First-principles data

r2SCAN+rVV10 run on SrInSn2 [I4/mcm] finished: mass density = 6.36 g/cm³, E_hull (compound itself excluded from the hull) = 48 meV/atom, cohesive energy Ec = 3.32 eV per atom, total DOS at the Fermi energy = 0.39 per eV per atom
DFT-PBEsol run on WCrP2 [#194] finished: mass density = 9.40 g/cm³, total DOS at the Fermi energy = 0.56 per eV per atom